Simulation summary

monoclinic Sr$_{5}$CaS$_{6}$ (#12) by r²SCAN+rVV10 and r²SCAN => strongest IR peak position 183 cm-1, intensity of the strongest IR band 824 km/mol, total intensity of the IR-active modes 4359 km/mol, maximum polar-mode LO frequency ω$_{LO}$ 304 cm-1
triclinic C$_{7}$H$_{5}$NdO$_{7}$S (#2) by r²SCAN+rVV10 and r²SCAN => strongest IR peak position 3519 cm-1, intensity of the strongest IR band 1549 km/mol, total intensity of the IR-active modes 12276 km/mol, maximum polar-mode LO frequency ω$_{LO}$ 3566 cm-1
tetragonal Zr$_{2}$Pt$_{2}$GaSb (#122) by r2SCAN => strongest IR peak position 195 cm-1, intensity of the strongest IR band 301 km/mol, total intensity of the IR-active modes 983 km/mol, maximum polar-mode LO frequency ω$_{LO}$ 239 cm-1
Ag2Zn3F8 (C2/m) by r2SCAN => strongest IR peak position 318 cm-1, intensity of the strongest IR band 554 km/mol, total intensity of the IR-active modes 2553 km/mol, maximum polar-mode LO frequency ω$_{LO}$ 455 cm-1
Ag2Ga2SeS3 (C2) by r2SCAN => strongest IR peak position 314 cm-1, intensity of the strongest IR band 381 km/mol, total intensity of the IR-active modes 2042 km/mol, maximum polar-mode LO frequency ω$_{LO}$ 381 cm-1
tetragonal InGe$_{2}$NbO$_{8}$ (#119) by r2SCAN => strongest IR peak position 697 cm-1, intensity of the strongest IR band 4635 km/mol, total intensity of the IR-active modes 11673 km/mol, maximum polar-mode LO frequency ω$_{LO}$ 898 cm-1
Ag2CuMnO4 (P2/m) by r²SCAN+U and HSE06 => strongest IR peak position 469 cm-1, intensity of the strongest IR band 1474 km/mol, total intensity of the IR-active modes 4882 km/mol, maximum polar-mode LO frequency ω$_{LO}$ 712 cm-1
monoclinic barium indium oxide (#12) by r2SCAN => strongest IR peak position 547 cm-1, intensity of the strongest IR band 909 km/mol, total intensity of the IR-active modes 5896 km/mol, maximum polar-mode LO frequency ω$_{LO}$ 633 cm-1
spinel ZnCr$_{2}$Se$_{4}$ by r²SCAN and HSE06 => strongest IR peak position 267 cm-1, intensity of the strongest IR band 887 km/mol, total intensity of the IR-active modes 1134 km/mol, maximum polar-mode LO frequency ω$_{LO}$ 297 cm-1
monoclinic KH$_{2}$PO$_{3}$S (#8) by r2SCAN => strongest IR peak position 2582 cm-1, intensity of the strongest IR band 4732 km/mol, total intensity of the IR-active modes 11723 km/mol, maximum polar-mode LO frequency ω$_{LO}$ 2826 cm-1
orthorhombic barium digermanate (#64) by r2SCAN => strongest IR peak position 335 cm-1, intensity of the strongest IR band 571 km/mol, total intensity of the IR-active modes 5276 km/mol, maximum polar-mode LO frequency ω$_{LO}$ 890 cm-1
SrCrVO5 (C2/c) by r²SCAN+U and HSE06 => strongest IR peak position 594 cm-1, intensity of the strongest IR band 1959 km/mol, total intensity of the IR-active modes 7780 km/mol, maximum polar-mode LO frequency ω$_{LO}$ 914 cm-1
orthorhombic Zn$_{2}$NBr (#33) by r2SCAN => strongest IR peak position 719 cm-1, intensity of the strongest IR band 382 km/mol, total intensity of the IR-active modes 1435 km/mol, maximum polar-mode LO frequency ω$_{LO}$ 756 cm-1
monoclinic MnMo$_{2}$S$_{4}$ (#12) by r²SCAN and HSE06 => strongest IR peak position 238 cm-1, intensity of the strongest IR band 279 km/mol, total intensity of the IR-active modes 1133 km/mol, maximum polar-mode LO frequency ω$_{LO}$ 426 cm-1
monoclinic lithium titanium pyrophosphate (#4) by r²SCAN+U and HSE06 => strongest IR peak position 1079 cm-1, intensity of the strongest IR band 1374 km/mol, total intensity of the IR-active modes 9661 km/mol, maximum polar-mode LO frequency ω$_{LO}$ 1249 cm-1
KCrO2 (R-3m) by r²SCAN+U and HSE06 => strongest IR peak position 427 cm-1, intensity of the strongest IR band 1867 km/mol, total intensity of the IR-active modes 2320 km/mol, maximum polar-mode LO frequency ω$_{LO}$ 646 cm-1
CaLaCrTaO6 (Pc) by r²SCAN+U and HSE06 => strongest IR peak position 363 cm-1, intensity of the strongest IR band 1312 km/mol, total intensity of the IR-active modes 10366 km/mol, maximum polar-mode LO frequency ω$_{LO}$ 762 cm-1
orthorhombic SrScPO (#26) by r2SCAN => strongest IR peak position 342 cm-1, intensity of the strongest IR band 1106 km/mol, total intensity of the IR-active modes 2913 km/mol, maximum polar-mode LO frequency ω$_{LO}$ 625 cm-1
Cs2S2O6 (P63mc) by r2SCAN => strongest IR peak position 1225 cm-1, intensity of the strongest IR band 1910 km/mol, total intensity of the IR-active modes 3516 km/mol, maximum polar-mode LO frequency ω$_{LO}$ 1270 cm-1
Ba3MgRu2O9 (P63/mmc) by r²SCAN and HSE06 => strongest IR peak position 653 cm-1, intensity of the strongest IR band 2859 km/mol, total intensity of the IR-active modes 12189 km/mol, maximum polar-mode LO frequency ω$_{LO}$ 734 cm-1
orthorhombic Ba$_{3}$VS$_{5}$ (#62) by r²SCAN+rVV10 and HSE06 => strongest IR peak position 457 cm-1, intensity of the strongest IR band 830 km/mol, total intensity of the IR-active modes 3472 km/mol, maximum polar-mode LO frequency ω$_{LO}$ 504 cm-1
CsK2Ho(PO4)2 (P-3m1) by r2SCAN => strongest IR peak position 972 cm-1, intensity of the strongest IR band 5121 km/mol, total intensity of the IR-active modes 9369 km/mol, maximum polar-mode LO frequency ω$_{LO}$ 1170 cm-1
pyrochlore yttrium dititanate (#227) by r2SCAN => strongest IR peak position 128 cm-1, intensity of the strongest IR band 6718 km/mol, total intensity of the IR-active modes 19272 km/mol, maximum polar-mode LO frequency ω$_{LO}$ 732 cm-1
triclinic BaCu$_{2}$SiSeS$_{3}$ (#1) by r2SCAN => strongest IR peak position 490 cm-1, intensity of the strongest IR band 539 km/mol, total intensity of the IR-active modes 2054 km/mol, maximum polar-mode LO frequency ω$_{LO}$ 533 cm-1